First-principles data

crystal; symmetry; functional; remark; magnetic moment per atom [μB per atom]
MgPdInSb₃; P2₁, no. 4; r2SCAN+rVV10; -; 0.00
HfAl; P4/mmm, no. 123; r2SCAN meta-GGA; -; 0.00
Hg₂OS; P1, no. 1; r2SCAN+rVV10; -; 0.00
WSeF2; P31m; r2SCAN+U+rVV10; the magnetic order is undecided; 0.25
MgMo₂Se₇; P2₁/c, no. 14; r2SCAN+rVV10; -; 0.00
W₂Mn; P4/nmm, no. 129; r2SCAN meta-GGA; -; 0.00
CsFe₂P₄; Fddd, no. 70; r2SCAN meta-GGA; -; 0.00
Y₂Ge; P6̄2m, no. 189; r2SCAN meta-GGA; -; 0.66
WGa₉; C2/m, no. 12; r2SCAN meta-GGA; -; 0.00
LiFeP₂O₇ (lithium iron(III) diphosphate); P2₁/m, no. 11; r2SCAN+U; -; 0.00
Sc2Ir2B; Imma; r2SCAN meta-GGA; the magnetic order is undecided; 0.01
Cu2PSe4F; P-1; r2SCAN+rVV10; -; 0.00
Ni₂ScNbO₆; Pc, no. 7; r2SCAN+U; -; 0.00
Cu7O3; Pmmm; r2SCAN meta-GGA; -; 0.00
Sr₂Cu₃Co₂N₃; P4/nmm, no. 129; r2SCAN meta-GGA; the magnetic order is undecided; 0.00
Cu₃InO₃; P2/c, no. 13; r2SCAN+rVV10; -; 0.00
LiFe(O2)2; P42/n; r2SCAN+U; -; 0.00
CrNbRuSe₆; P1̄, no. 2; r2SCAN+rVV10; the magnetic order is undecided; 0.25
Ga₂ZrO₃; P3̄1m, no. 162; r2SCAN meta-GGA; -; 0.00
TaMoO; P21; r2SCAN meta-GGA; -; 0.00
La3O4; Pnma; r2SCAN meta-GGA; -; 0.00
FeIn₂Ga₂O₆N; P6₃mc, no. 186; r2SCAN+U; -; 0.00
LaTaCuSi; Pmmm, no. 47; r2SCAN meta-GGA; -; 0.00
InSiS; R3m, no. 160; r2SCAN+rVV10; -; 0.00
NiCoIr₂O₆; R3, no. 146; r2SCAN+U; -; 0.30
Ni₁₁S₂₄; P2/m, no. 10; DFT (PBEsol); -; 0.00
Sb₄As₂Te₃; C2/m, no. 12; r2SCAN+rVV10; -; 0.00
Ti₄Te₅; C2/c, no. 15; r2SCAN+rVV10; the magnetic order is undecided; 0.24
CaGaSb2; Pbam; r2SCAN meta-GGA; -; 0.00
CaMnTiN₃; Pmmn, no. 59; r2SCAN meta-GGA; -; 0.00
AuCr2SbO4; R-3m; r2SCAN+U+rVV10; the magnetic order is undecided; 0.00
SrGePN3; Ama2; r2SCAN meta-GGA; -; 0.00